DFT results

- Nb₂V₄N₃ (space group #5): optB88-vdW (remark: doubtful: it includes the strain energy of another functional's geometry) energy relative to the composition-weighted average of Nb₂N and V₂N in their P-31m forms 58.78 meV atom⁻¹